DFT results

compound; case; method; remark; result
isolated neutral B–Sb diatomic system; lowest electronic state found, the interaction energy over the bare nuclei's repulsion; scalar-relativistic r2SCAN; not checked against measurements; "ratio of the interatomic potential to the unscreened nuclear Coulomb repulsion at 1.5 Å 0.00119; ratio of the interatomic potential to the unscreened nuclear Coulomb repulsion at 1.6 Å 0.000271; ratio of the interatomic potential to the unscreened nuclear Coulomb repulsion at 1.8 Å -0.000869; ratio of the interatomic potential to the unscreened nuclear Coulomb repulsion at 2 Å -0.00142"
underdense amorphous InGaZnO4 of density 5.24 g/cm³; "O atom (of a hydroxyl; neighbours In at 2.12 Å (which has 4 O), In at 2.41 Å (6 O), In at 2.58 Å (5 O); H at 1.006 Å; 1.01 Å from the defect) at an O vacancy holding two H (charge +2; as one H on metal and a hydroxyl; the missing O was bonded to 2 Ga and 1 Zn; nearest metals Ga at 1.9 Å, Ga at 1.9 Å, Zn at 2.6 Å, In at 3.6 Å and Ga at 3.8 Å)"; LAK on r2SCAN geometries; "such values missed their lab check; a learned potential made the glass"; "¹⁷O quadrupolar coupling constant C_Q -3.96 MHz; electric field gradient asymmetry parameter 0.63"